Computed values

Calculations on (cyclopentadienyl)tris(dimethylamido)hafnium adsorbed on O-precovered Mo(110) (θ = 0.5 ML, threefold hollows, 2×1 structure) (supercell area of 1.12 nm²) with rev-vdW-DF2//r2SCAN+rVV10 (remark: not checked against measurements; crowded by its periodic images) yield an energy of molecular adsorption, with negative values meaning bound of -1.48 eV.
With transition-state theory on rev-vdW-DF2//r2SCAN+rVV10, we obtain for the reaction Ru(EtCp)2 → RuC14H17* + H* (Ru(EtCp)2 = bis(ethylcyclopentadienyl)ruthenium) at a full inhibitor layer of butanethiol (bound by BuSH → C4H9S* + H*; 0.7 per nm²) on SiO<sub>2</sub> (amorphous, dried, strained exposed Si, 1.4 free OH/nm²) (1.45 nm² surface unit cell, gas-phase pressure of 10 Pa) (remark: not checked against measurements; from a constrained structure, not a true saddle; one patch of a glass that a learned potential made; the product can fall back, so it assumes a further step that takes 1 s; the slab has a lower form; with estimated vibrations) a log10(r<sub>net</sub> / s⁻¹) per site at 150 °C, competing reactions neglected of -19.1, a log10(r<sub>net</sub> / s⁻¹) per site at 250 °C, competing reactions neglected of -18.6 and a log10(r<sub>net</sub> / s⁻¹) per site at 350 °C, competing reactions neglected of -18.2.
Calculations on the reaction [C2H3O2]* + Ru(PhEt)(Et-chd) → [C2H3O2]Ru(PhEt)* + Et-chd (Ru(PhEt)(Et-chd) = (1-ethyl-1,4-cyclohexadiene)(ethylbenzene)ruthenium) at a full inhibitor layer of acetic acid (bound by AcOH → C2H3O2* + ½ H2; 6.7 per nm²), less one molecule per cell, on bare (111) face of copper (supercell area of 1.48 nm²) with rev-vdW-DF2//r2SCAN+rVV10 (remark: not checked against measurements; from a constrained structure, not a true saddle; the products lie above the transition state) yield a TS energy relative to separated reactants of 1.01 eV.
Calculations on MoO2Br2 adsorbed on wurtzite-structure (B4) CoO(0001) with 5.7 bridging OH per nm², standing in for the native oxide of cobalt (supercell area of 1.40 nm²) with r2SCAN+rVV10 (remark: not checked against measurements; includes a rearrangement of the surface) yield an energy of molecular adsorption, with negative values meaning bound of -3.23 eV.